First-principles data

Compound  System  Theory  Remark  Result
bare Ru(0001) slab  S atom (bonded to H and C, and to 2 Ru of the surface) of intact adsorbed BuSH, 0.99 nm⁻² coverage  r²SCAN ΔSCF on r²SCAN+rVV10 geometries  not checked against measurements; at best metastable, as a reacted form is lower  core-level S 2p3/2 binding-energy shift (relative to S bonded to H and C in gaseous BuSH, after adding the adsorbate-free surface's work function) 0.02 eV; initial-state part of the S 2p3/2 shift (relative to S bonded to H and C in gaseous BuSH, after adding the adsorbate-free surface's work function) 3.31 eV; final-state (screening) part of the S 2p3/2 shift (relative to S bonded to H and C in gaseous BuSH, after adding the adsorbate-free surface's work function) -3.29 eV
clean (0001)-oriented α-Al2O3 surface  S atom (bonded to H and C, and to Al of the surface) of intact adsorbed MeSH, 0.73 nm⁻² coverage  PBEsol ΔSCF on r²SCAN+rVV10 geometries  not checked against measurements  core-level S 2p3/2 binding-energy shift (relative to S bonded to H and C in gaseous MeSH) 0.62 eV
bare CoSi2(111), ending in a Si-Co-Si trilayer  S atom (bonded to C, and to Si of the surface) of intact adsorbed COS, coverage 0.91 per nm²  RPBE ΔSCF on r²SCAN+rVV10 geometries  not checked against measurements; at best metastable, as a reacted form is lower  chemical shift of the sulfur 2p3/2 binding energy relative to sulfur bonded to carbon in COS vapour, corrected by adding the work function of the adsorbate-free surface -3.62 eV
clean (110) surface of NiAl  S atom (bonded to 2 Ni and 2 Al of the surface) of reacted COS (split into CO (on Ni) and S (on Al and Ni)), 1.08 nm⁻² coverage  r²SCAN ΔSCF on r²SCAN+rVV10 geometries  not checked against measurements; other products may be lower  chemical shift of the sulfur 2p3/2 binding energy relative to sulfur bonded to carbon in COS vapour, corrected by adding the work function of the adsorbate-free surface -4.43 eV; initial-state component of the S 2p3/2 binding energy shift with respect to S bound to C in gaseous COS, vacuum-referenced by adding the adsorbate-free surface's work function -0.30 eV; final-state contribution to the S 2p3/2 core-level shift relative to S bonded to C in gas-phase COS, with the work function of the adsorbate-free surface added -4.13 eV
Ir(111), with a quarter layer of O in fcc hollows (2×2)  S atom (bonded to 3 Ir of the surface) of reacted COS (split into CO (on Ir) and S (on Ir)), coverage 0.98 per nm²  r²SCAN ΔSCF on r²SCAN+rVV10 geometries  not checked against measurements; other products may be lower  chemical shift of the sulfur 2p3/2 binding energy relative to sulfur bonded to carbon in COS vapour, corrected by adding the work function of the adsorbate-free surface -2.95 eV; initial-state component of the S 2p3/2 binding energy shift with respect to S bound to C in gaseous COS, vacuum-referenced by adding the adsorbate-free surface's work function 1.53 eV; final-state contribution to the S 2p3/2 core-level shift relative to S bonded to C in gas-phase COS, with the work function of the adsorbate-free surface added -4.48 eV
dried amorphous SiO2 substrate with exposed, strained silicon sites and 1.4 × 10¹⁴ free OH groups per cm²  S atom (in C2H5S; bonded to C, and to Si of the surface; accepting an H bond from O) of reacted EtSH (split into C2H5S (on Si) and H (on O)), 0.69 nm⁻² coverage  PBEsol ΔSCF on r²SCAN+rVV10 geometries  not checked against measurements; one small patch, and a learned potential made the glass; the surface is metastable, as it has a lower form; other products may be lower  S 2p3/2 core-level shift relative to S bonded to H and C in gas-phase ethanethiol -0.90 eV
Mo(110) surface with a 1/2 ML (2×1) oxygen overlayer in threefold sites  S atom (bonded to H and C, and to Mo of the surface) of intact adsorbed PhSH, 0.89 nm⁻² coverage  PBEsol ΔSCF on r²SCAN+rVV10 geometries  not checked against measurements  core-level S 2p3/2 binding-energy shift (relative to S bonded to H and C in gaseous PhSH, after adding the adsorbate-free surface's work function) -0.41 eV
bare Cu(111)  S atom (in CH3S; bonded to C, and to 2 Cu of the surface; one of 2 alike) of reacted Me2S2 (split into 2 × CH3S (on Cu)), coverage 1.14 per nm²  PBEsol ΔSCF on r²SCAN+rVV10 geometries  not checked against measurements; other products may be lower  core-level S 2p3/2 binding-energy shift (relative to S bonded to C and S in gaseous Me2S2, after adding the adsorbate-free surface's work function) -2.50 eV